Simulation summary

According to RPBE, Cu migration along the N-terminated Al(111)/TiN(111) coincidence interface (13:12 supercell match, relative rotation 16.1°, with the strain (-1.7% and -1.7%) applied to TiN) (remark: the same calculation in r2SCAN missed its lab check; an idealized interface; the clean interface may be only metastable) has a ΔE_seg (reference: most stable solute site in bulk Al, negative = segregation favored) of -0.23 eV.